Crystal, Symmetry, System, Theory, Computed E_g [eV]
Rh2NiZn3, P-3m1, "(10-10)-oriented surface, 3.6 Å slab", HSE12s, 0.00
SrMgGa4, P-6m2, -, vdW-DF3-opt2, 0.00
MnFe3Co2, Cmmm, "(100)-oriented surface, 7.9 Å slab", HSEsol, 0.00
NbPdGe, Pnma, -, HSE06 hybrid DFT, 0.00
ScIr2Ga4, R-3m, -, vdW-DF-cx, 0.00
TiCoGa2, Cmcm, -, r2SCAN meta-GGA, 0.00
AgBi3O4Br2, Amm2, "(110)-oriented surface, 7.8 Å slab", HSE12, 3.22
TaCuPt6, P4/mmm, -, r2SCAN meta-GGA, 0.00